Computed values

## β-Si3N4(10-10) with 4.5 NH2 and 4.5 NH per nm², etch step (*N)2SiF2 + HCl(g) → (*N)SiClF2 + *NH (HCl breaking the Si-N back bond; once the site has reacted with 1 HF), 1.32 nm² cell
r2SCAN+rVV10 results
remark: the saddle covers only a later part of the step
Si-Cl distance at the transition state (a bond that the reaction forms): 2.26 Å
N-H distance at the transition state (a bond that the reaction forms): 1.04 Å
Cl-H distance at the transition state (a bond that the reaction breaks): 2.09 Å
Si-N distance at the transition state (a bond that the reaction breaks): 2.21 Å

## H-terminated Si(100)-(2×1) with one H per dimer atom, reaction Si-H* + AlCl3 → Si-Cl* + AlHCl2 (ligand's swap with surface hydrogen), cell area 1.18 nm²
r2SCAN+rVV10 results
Si-Cl distance at the transition state (a bond that the reaction forms): 2.52 Å
Al-H distance at the transition state (a bond that the reaction forms): 1.66 Å
Si-H distance at the transition state (a bond that the reaction breaks): 1.82 Å
Al-Cl distance at the transition state (a bond that the reaction breaks): 2.20 Å

## Cl-terminated α-cristobalite SiO2(101) (4.9 Cl nm⁻²), etch step (*O)3SiCl + Cl2(g) → (*O)2SiCl2 + *OCl (Cl2 breaking the Si-O back bond), cell area 1.63 nm²
r2SCAN+rVV10 results
Si-Cl distance at the transition state (a bond that the reaction forms): 2.68 Å
O-Cl distance at the transition state (a bond that the reaction forms): 1.85 Å
Cl-Cl distance at the transition state (a bond that the reaction breaks): 2.31 Å
Si-O distance at the transition state (a bond that the reaction breaks): 2.95 Å